Calculated properties

[ωB97M-V/SMD//B3LYP-D4 with no outer waters] HO2⁻(aq), singlet, protonated at O; ligand, in any protonation state: peroxide: HOMO eigenvalue = -8.121 eV, LUMO energy (may be a diffuse state) = 1.699 eV, solvation energy from a continuum solvent model = -365.7 kJ mol⁻¹, electric dipole moment with respect to the center of mass = 3.72 D
[r²SCAN] Al3Sc in Pm-3m, cleavage fracture on (111) planes, L12 structure, cut between atomic planes 2.36 Å apart, with Al and Sc outermost on both sides (remark: not checked against measurements): work of cleavage into two relaxed (1×1) surfaces = 2.71 J m⁻², sum of the unrelaxed surface energies of the two cleavage faces (γ_1 + γ_2) = 2.84 J m⁻², theoretical cohesive strength for rigid-block separation = 19.0 GPa, crack opening at the maximum of the traction–separation curve = 0.6 Å, rigid decohesion energy per bond crossing the cleavage plane = 0.43 eV
[rev-vdW-DF2//r2SCAN+rVV10] ZrCp(NMe2)3 adsorbed on amorphous Al2O3 with 7.2 OH per nm², coverage 0.45 per nm², intact (remark: not checked against measurements; one small patch, and a learned potential made the glass; the surface is metastable, as it has a lower form; at best metastable, as a reacted form is lower in r2SCAN+rVV10; a bond of the surface opens): adsorption energy E_ads (negative = exothermic) = -1.34 eV
[r2SCAN on HSE06 geometries] monoclinic Ga2O3, nitrogen interstitial defect, charge +1, spin 1, about Cs symmetry, nucleus: N with 1 O at 1.22 Å and 2 Ga at 2.04 to 2.05 Å, part of the defect and with the most spin (remark: in a test radical the isotropic part was over 25% off the all-electron value): a_iso(¹⁴N) = 30.5 MHz, dipolar hyperfine coupling T of ¹⁴N (A∥ = A_iso + 2T) = -15.5 MHz
[ωB97X-D3(BJ)] gas-phase reaction Hf(CH3O)3Cp + B(OH)(OSiH3)2 → Hf(OB(OSiH3)2)(CH3O)3 + CpH, second reactant: a molecular model of boron's hydroxyl; surface modeled: silica: d(Hf–O) of the new bond in the first product = 1.97 Å, Mayer bond order between the newly bonded Hf and O atoms in the first product = 0.84, first product's Hirshfeld charge on hafnium = 0.90 e, new H–C bond length in the second product = 1.11 Å, Mayer bond order between the newly bonded H and C atoms in the second product = 0.92
[DD-RSH-CAM] ScAl7N8 in Cm, Sb on Al's site, an ordered alloy, on the 2a site with 4 N neighbours at a mean 1.91 Å: shortest Sb–N bond length, q = -2 = 2.17 Å, off-center displacement of Sb (charge state -2) = 0.41 Å, shortest Sb–N bond length, q = -4 = 2.22 Å, off-center displacement of Sb (charge state -4) = 0.48 Å
[DD-PBE0 on r2SCAN geometries] an extra Mo atom in silicon-rich hydrogenated amorphous silicon nitride (SiN:H) with 13% H, charge +3, Fermi level at mid-gap, mean over cells' lowest sites (remark: not checked against measurements; the glass is a bond-switching model; charge or spin leaves the guest in some cells): solution energy (atomic Mo reference) = 0.01 eV
[LAK on r2SCAN geometries] amorphous 2:1:2 indium-gallium-zinc oxide, O atom (bonded to 2 In, 1 Ga and 1 Zn at 1.93 to 2.14 Å), defect-free, quenched sample 1 (remark: such values missed their lab check; a learned potential made the glass): ¹⁷O C_Q = -1.66 MHz
[r2SCAN+rVV10] Hf0.5Zr0.5O2 (polar orthorhombic, Pca2_1) co-doped with Gd on 12.5% and Ti on 6.25% of cation sites, with charge-compensating vacancies on 3.12% of the O sublattice, stress-free, one quasi-random Hf13Zr13Gd4Ti2O62 cell (remark: not checked against measurements; the polar phase is strongly distorted): mean electronic dielectric constant = 4.87
[HSE06-D3(BJ)//r2SCAN+rVV10] β-Si3N4(0001) with 6.0 NH2 and 6.0 NH per nm², reaction N-H* + SiCl4 → N-SiCl3* + HCl (first ligand exchange), 1.50 nm² cell (remark: not checked against measurements): pre-reaction adsorption energy, negative when bound = -0.64 eV, reaction energy from separated reactants to separated products = -0.50 eV, energy of the adsorbed products relative to the separated reactants, before desorption = -0.44 eV, desorption energy of the gas-phase product = -0.06 eV
[r²SCAN] W in Im-3m, helium interstitial migration, path: the lowest for long-range travel (remark: the same calculation in PBEsol missed its lab check): migration volume (positive if pressure raises the barrier) = 0.3 Å³, strain derivative of the migration barrier for biaxial strain in the (110) plane (tensile positive), minimum over orientations = -41 meV/%, biaxial strain sensitivity of the activation energy for migration, (110) plane, tension positive, signed maximum over orientations = 15 meV/%, lower limit over orientations of the slope of hopping barrier versus tensile strain, uniaxial loading along [100] = -12 meV/%, (∂E_m/∂ε)_max over orientations, uniaxial stress along [100], tension positive = 2 meV/%
[r2SCAN+rVV10] TiCl4 adsorbed on the hydroxylated bixbyite In2O3 (111) surface (3.4 bridging OH nm⁻²), coverage 0.56 per nm², intact (remark: a bond of the surface opens): net Bader charge of the adsorbate = -0.45 e, E_vac(after adsorption) − E_vac(before adsorption) = 0.93 eV